DFT results

| Compound | Space group | Case | Functional | Remark | Result | lab value |
|---|---|---|---|---|---|---|
| Lu-doped rocksalt Al0.75Sc0.25N with 12.5% of the cation sites substituted | - | fully relaxed Al30Sc12Lu6N48 supercell, one special quasi-random structure | PBEsol | the same calculation in r2SCAN+rVV10 missed its lab check | ΔE relative to wurtzite 69.9 meV per formula unit | - |
| amorphous In2O3 | - | O atom (bonded to 4 In; 3.37 Å from the defect) at an O vacancy holding one H (charge +1; as H on metal; the missing O was bonded to 3 In; nearest metals In at 2.2 Å, In at 2.2 Å, In at 2.3 Å, In at 3.8 Å and In at 3.8 Å) | r2SCAN | such values missed their lab check; a learned potential made the glass | ¹⁷O NMR quadrupolar coupling parameter C_Q 2.13 MHz; EFG asymmetry parameter η 0.57 | - |
| reaction Ru(EtCp)* + O* → Ru* + cyclo[C(CH2CH3)CHCH(O)CHCH]* on Ru(10-11) | - | - | rev-vdW-DF2 | this method missed its lab check; the path may rise further; only an estimate, as no saddle converged | activation barrier with respect to the separately adsorbed reactants 1.98 eV | - |
| a-TiO2 with a surface OH coverage of 4.1 per nm² | - | reaction O-[C4H12NSi]* + Ru(EtCp)2 → O-Ru(EtCp)* + [C4H12NSi]EtCp* (Ru(EtCp)2 = bis(ethylcyclopentadienyl)ruthenium) at a full inhibitor layer of bis(dimethylamino)dimethylsilane (bound by SiMe2(NMe2)2 + H* → SiC4H12N* + C2H7N; 2.0 per nm²), lateral cell area 1.46 nm², under 10 Pa of gas | transition-state theory on r2SCAN+rVV10 | not checked against measurements; one patch of a glass that a learned potential made; the product can fall back, so it assumes a further step that takes 1 s; with estimated vibrations | log10 of the net rate per site in s⁻¹ at 150 °C, ignoring competing reactions -35.7; log10 of the net rate per site in s⁻¹ at 250 °C, ignoring competing reactions -31.7; log10 of the net rate per site in s⁻¹ at 350 °C, ignoring competing reactions -28.9 | - |
| Lu2Ni2Al | Immm | r2SCAN structure, axes a < b < c | HSE06 + Boltzmann transport with a constant mean free path | not checked against measurements | Δρ_⊥/ρ_0 (orbital, averaged over three axes, Bλ = 100 T·nm) 1.8 %; Δρ_⊥/ρ_0 (orbital, averaged over three axes, Bλ = 1000 T·nm) 45 %; orbital Δρ/ρ (B ∥ I, three-axis average, Bℓ = 100 T nm) 0.83 %; orbital Δρ/ρ (B ∥ I, three-axis average, Bℓ = 1000 T nm) 19 % | - |
| NiSi | Pnma | (201) surface, outer planes as cut: Si/Si/Ni/Si at depths of 0.0/0.3/0.6/0.8 Å, axes: 5.2 × 3.4 × 5.6 Å | rev-vdW-DF2 | not checked against measurements | work function Φ 4.9 eV | NiSi (Pnma): work function = 4.82 eV |
| NH2/NH-terminated β-Si3N4(0001) (6.0 NH2 nm⁻², 6.0 NH nm⁻²) | - | reaction N-H* + N-Hf(NEtMe)3* → (N)2Hf(NEtMe)2* + HNEtMe (later ligand exchange; following N-H* + Hf(NEtMe)4 → N-Hf(NEtMe)3* + HNEtMe; the grafted Hf is bonded to one NH and one NH2 of the surface), cell cross-section 1.50 nm² parallel to the surface | RPBE//r2SCAN+rVV10 | not checked against measurements | ΔE_rxn (separated products) -0.64 eV; reaction energy to the separated products at the best site found -0.72 eV; ΔE_rxn (adsorbed products, before desorption) 0.18 eV; desorption energy of the gaseous product -0.82 eV | - |
| aminated m-HfO2(001) with 3.8 bridging NH2 and 3.8 bridging OH per nm² | - | etch step *Hf + *NH2 + HF(g) + NH3(g) → *Hf-F + NH3(g) + NH3(g) (HF turning NH2 into NH3, with NH3 as the proton's relay), simulation cell with a 1.06 nm² cross-section parallel to the surface | r2SCAN+rVV10 | not checked against measurements; a better way to the gas may need less; the surface is metastable, as it has a lower form | total desorption energy of both gaseous products 1.70 eV | - |
| HfO2/SiO2 on Si(001) | - | O atom (bonded to 2 Si at 1.62 Å with an angle of 147°; 3.4 Å from the defect's centre; 2.5 Å into the amorphous SiO2 from the Si/SiO2 interface at the channel's upper face) at a Si dangling bond (backed by two Si and one O) with added CH3 (charge 0; 0.2 Å into the amorphous SiO2 from the Si/SiO2 interface at the channel's upper face) in a stack | HSE06 | one small model of the interface | q_IAO(O) in the ground state -0.92 e | - |
| splitting of surface-bound HI into adsorbed hydrogen and iodine atoms on Cu(111) | - | - | rev-vdW-DF2 | not checked against measurements | reaction energy at infinite separation of the adsorbed species -1.59 eV | - |
| isolated neutral Cu–Hf atom pair | - | lowest-energy state found, zero impact parameter, as a function of c.m. collision energy | scalar-relativistic LDA | not checked against measurements; lacks spin-orbit coupling, which matters here | internuclear separation at closest approach for E = 1 eV 1.771 Å; internuclear separation at closest approach for E = 3 eV 1.680 Å; internuclear separation at closest approach for E = 10 eV 1.506 Å; internuclear separation at closest approach for E = 30 eV 1.304 Å; internuclear separation at closest approach for E = 100 eV 1.066 Å | - |
| layered hexagonal (held flat) GaN with B on 12.5% of the cation sites | - | stress-free, one quasi-random Ga42B6N48 cell | r2SCAN | not checked against measurements | ΔE relative to wurtzite 404.4 meV per formula unit | - |
| slab model of the orthorhombic Pca21 ZrO2 (011) surface (free-standing, 10 cation layers) | - | polar axis ∥ c, adsorbate-free, P+ and P− faces refer to the as-cut slab | r2SCAN on r2SCAN+rVV10 geometries | not checked against measurements | energy of the uncleaved crystal above the bulk monoclinic phase (space group P21/c) 50.0 meV per cation | - |
| a-InGaZnO4 at a low density of 5.53 g/cm³ | - | In atom (bonded to 6 O; 3.04 Å from the defect) at interstitial H (charge +1; as a hydroxyl; nearest metals Zn at 2.4 Å, Ga at 2.5 Å, Ga at 2.5 Å, In at 2.6 Å and In at 3.0 Å) | LAK on r2SCAN geometries | such values missed their lab check, which had only other elements; a learned potential made the glass | ¹¹⁵In quadrupolar coupling constant C_Q 144 MHz | - |
| Co-doped polar orthorhombic ZrO2 (Pca2₁) with Co on 3.12% of cation sites and charge-compensating vacancies on 1.56% of O sites | - | fully relaxed Zr31CoO63 supercell, one special quasi-random structure | PBEsol | not checked against measurements | orientationally averaged ε_∞ 5.53 | - |
| the gas-phase reaction SbH2Et → SbH3 + C2H4 | - | - | transition-state theory on CCSD(T)//PBE0-D3(BJ) | not checked against measurements | log10 of the high-pressure-limit rate constant in s⁻¹ at 200 °C -13.2; log10 of the high-pressure-limit rate constant in s⁻¹ at 300 °C -8.5; log10 of the high-pressure-limit rate constant in s⁻¹ at 400 °C -5.2 | - |